Formula & Symmetry & System & Functional & Remark & Result \\
\hline
LaFClI & R3m, #160 & (0001) in-plane biaxial strain of +0.75% & HSE06+D3 & without LO-TO splitting & maximum zone-center phonon frequency (no LO-TO splitting) 287 1/cm \\
HfTe & I4_1md, #109 & under +4.5% shear between [110] and [001] & hybrid DFT (HSE06) & - & E(ε) − E(0) 7.708 meV per atom; shearing stress 2.535 GPa \\